Computed values

r2SCAN+rVV10 predicts that trigonal BaCrF₆In (space group P3m1) has a highest spin moment of any atom of 2.540 μ_B.